crystal & space group & method & elastic-constant Debye temperature T_D [K] \\
\hline
SnGe2Te6 & C2/c & PBEsol & 130.3 \\
ScZrIr2 & No. 123 & HSE06 & 326.6 \\
Pb4CdS5 & No. 166 & PBEsol & 218.1 \\
Cd3Hg3Se2S4 & No. 8 & PBEsol & 174.6 \\
RaSr2Se3 & P-3m1 & vdW-DF2 & 217.3 \\
HfTa3C4 & No. 65 & HSE06 & 603.0 \\
ScAgSe2 & P3m1 & PBEsol & 205.6 \\
Ti2ZrNi & No. 123 & HSE06 & 400.2 \\